With HISS+SOC, we obtain for LaCu₂InO₄ (No. 164) an elastic Debye temperature of 293.6 K.
Calculations on ZrGe₂O₆ (No. 162) with r²SCAN yield an elastic Debye temperature of 702.7 K.
With LDA, we obtain for Ca₂PBr (No. 166) an elastic Debye temperature of 327.8 K.
Calculations on La₃YIn₂Se₃S₃ (No. 8) with GGA-PBEsol yield an elastic Debye temperature of 184.4 K.